Formula, Space group, Case, Method, Remark, Result
rhodium, Fm-3m, point defect Ag_{Rh}, r2SCAN + defect scattering theory, -, residual resistivity in the dilute limit 2.22 μΩ cm per at.%
"zinc blende AlN doped with Si on 12.5% of cation sites, charge-compensated by cation vacancies on 4.17% of cation sites", -, "zero external stress, random alloy modelled by one Al40Si6N48 SQS", HSE06 on r2SCAN+rVV10 geometries, not checked against measurements, energy relative to the wurtzite phase 54.8 meV per formula unit
S in place of one Pt atom 4.6 Å below the Pt(111) surface, -, -, rev-vdW-DF2, -, height of S above the clean surface's top atoms -3.85 Å; displacement of S from the lattice site 0.72 Å; distance from S to the nearest Pt 2.30 Å; Bader charge of S 0.06 e; largest displacement of a host atom 0.08 Å
clean Ge(001)-2×1, -, "reaction PH3(g) → PH2* + H* (dissociative adsorption; PH2 goes to the Si atom and H to the Ge atom) at the two atoms of one dimer (bare Ge and bare Si), 2.56 nm² cell", RPBE//r2SCAN+rVV10, not checked against measurements, adsorption energy before reaction (negative if bound) -0.60 eV; reaction energy (from the separated reactants to the product) -1.14 eV
the reaction HCO* → CH* + O* on Ir(111), -, -, rev-vdW-DF2, not checked against measurements, reaction energy (each species adsorbed separately) -0.29 eV
gas-phase ion-pair formation e⁻ + SiF4(PMe3) → SiF3(PMe3)⁺ + F⁻ + e⁻, -, -, ωB97M-V//ωB97X-D3(BJ), not checked against measurements, thermochemical threshold energy at 0 K 8.07 eV
"Pca2₁ ZrO2 with 18.8% Er on cation sites, compensated by vacancies on 4.69% of O sites", -, "zero external stress, random alloy modelled by one Zr26Er6O61 SQS", HSE, not checked against measurements; the polar phase is strongly distorted; a more distorted form of the stress-free polar phase is lower; 4f levels left out, calculated band gap (counting any defect levels) 5.0 eV
amorphous InGaZnO4, -, "Zn atom (bonded to 4 O; to 3 O without the defect; 3.47 Å from the defect) at an O vacancy holding one H (charge -1; as H on metal; the missing O was bonded to 1 In, 1 Ga and 2 Zn; nearest metals Zn at 1.9 Å, Zn at 2.1 Å, In at 2.7 Å, Ga at 2.7 Å and Zn at 3.1 Å)", HSE06 on r2SCAN geometries, "such values missed their lab check; a learned potential made the glass; metals trap two of the electrons, and in HSE06 such forms are almost never as stable as charge +1", quadrupole coupling C_Q of ⁶⁷Zn 7.8 MHz
"Ga–Tl pair (neutral atoms, isolated)", -, "zero of energy at infinitely separated atoms, lowest electronic state obtained", scalar-relativistic LDA, not checked against measurements, interaction energy (0.35 Å apart) 8685.3 eV; interaction energy (0.4 Å apart) 5969.5 eV; interaction energy (0.45 Å apart) 4220.2 eV; interaction energy (0.5 Å apart) 3020.3 eV; interaction energy (0.6 Å apart) 1588.5 eV; interaction energy (0.7 Å apart) 893.4 eV
amorphous In-Ga-Zn oxide (In:Ga:Zn = 2:1:2), -, "Ga atom (bonded to 5 O; 3.33 Å from the defect) at interstitial H (charge +1; as a hydroxyl; nearest metals Ga at 2.3 Å, Ga at 2.3 Å, Zn at 2.7 Å, In at 2.8 Å and Zn at 3.0 Å)", LAK on r2SCAN geometries, such values missed their lab check; a learned potential made the glass, quadrupole coupling C_Q of ⁷¹Ga 14.5 MHz
"OH-terminated α-cristobalite SiO2(101), 4.9 single SiOH/nm²", -, "reaction O-BCl2* + NH3 → O-BCl(NH2)* + HCl (co-reactant's ligand exchange; following O-H* + BCl3 → O-BCl2* + HCl; the grafted B is bonded to one O of the surface), lateral cell area of 1.63 nm²", ωB97M-V//r2SCAN+rVV10 with a CCSD(T) cluster correction, not checked against measurements; other bonds change too, reaction energy (from the separated reactants to the separated products) -0.37 eV
a free-standing (100) film of 8 cation layers cut from tetragonal (P42/nmc) Hf0.5Zr0.5O2, -, "indexed on a 3.6 × 3.6 × 5.2 Å cell, Hf and Zr in alternate planes, with 1 H2O taken up on each face per 37 Å² cell", PBEsol on r2SCAN+rVV10 geometries, not checked against measurements, energy of the crystal that it was cut from relative to the bulk monoclinic (P21/c) phase 106.7 meV per cation